{"formula": "rhodochrosite (MnCO3)", "xc": "WC", "maximum site-projected spin moment [μB]": 4.551, "experimental value": "ordered moment = 5 μB (calcite, for Mn)"}
{"formula": "TiBi", "sg": "P4/nmm", "case": "2D form, 1L", "xc": "WC", "density of states within about 0.2 eV of the Fermi energy [states/eV per atom]": 0.810}
{"formula": "In5N3As2 (11-20)", "sg": "R-3m", "case": "3.5 Å thick film", "xc": "HSE12s", "remark": "doubtful: this k-mesh is coarse for a metal", "electron affinity χ [eV]": 4.3}
{"formula": "YFBr2", "sg": "Immm", "xc": "HSE06+D3", "computed bandgap energy [eV]": 4.9}